DFT results

With DFT-r2SCAN, we obtain for a (11-20) slab of PbSb2O6-type strontium metaantimonate (8.0 Å thick film) (remark: doubtful: it includes the strain energy of another functional's geometry) a surface energy σ of 1.37 J/m^2.

With PET-OMAD-S (machine-learned potential), we obtain for the (110) surface of Ru2IrAg (Pmmm) (8.9 Å film) a surface energy σ of 2.02 J/m^2.

With PET-OMat-S (machine-learned potential), we obtain for a (100) slab of Ge2Sb2Te5 (GST) (P-1) (10.2 Å thick film) a surface energy σ of 0.12 J/m^2.

Calculations on the (11-20) surface of RuCoNi (P3m1) (5.1 Å film) with MACE-MPA-0 (machine-learned potential) yield a surface energy σ of 2.38 J/m^2.